1. orthorhombic TaWN₂ (Cmc2₁, #36): r2SCAN+D3(BJ) E_f -0.82 eV atom⁻¹
2. SmTaO4 (P2/c): PBE0-1/3 calculated HOMO-LUMO energy gap ΔEHL 6.704 eV, largest local spin magnetic moment μ_spin 4.897 Bohr magnetons
3. rhombohedral La₂AsTe (R-3m, #166), neutral Te-on-As antisite, 28-atom cell, from the pure elements: r2SCAN+D3(BJ)-ATM defect formation enthalpy ΔHf 0.17 eV
4. monoclinic KSb (P2₁/c, #14), Sr at the K position (next to 2 K and 7 Sb), 1 in 16: GGA-PBEsol energy of substitution -0.26 eV
5. rock-salt cadmium oxide: WC N(E) within ~0.4 eV of EF 0.273 states/eV per atom
6. Bi₂Se₂Te, S at the Se position (6-fold site) in a sheet, 1 in 14: DFT-LDA (remark: doubtful) CBM depth below vacuum 4.89 eV
7. monoclinic Ga₂Al₃BAs₆ (Pm, #6), neutral Ga vacancy defect (site 1 of 2), 24-atom cell, from the pure elements: PET-OMAD-S (machine-learned potential) (remark: doubtful: the cell, or its vacuum, may be too small for this result) defect formation enthalpy ΔHf 2.14 eV
8. Sc2W2C3 (C2/m): HSE12 N(E) within ~0.2 eV of EF 0.202 states/eV per atom
9. Pu2Pd2In (P4/mbm), (101) surface, 6.9 Å film: DFT-LDA (remark: not the ground state) work function 3.53 eV
10. tetragonal CsCd₄P₃ (P4/mmm, #123), neutral H interstitial defect, 32-atom cell: r²SCAN displacement d_max of the most displaced host atom 0.420 Å
11. tetragonal Zr₄Al (I4/m, #87): MACE-MPA-0 (machine-learned potential) B0 102 GPa
12. Pd3CuIn2 (P4/mmm), (110) surface, 9.2 Å film: r2SCAN+SOC calculated energy gap 0.00 eV